DFT-PBEsol run on BiSbSe3 (Cc) finished: calculated minimum direct band gap = 0.604 eV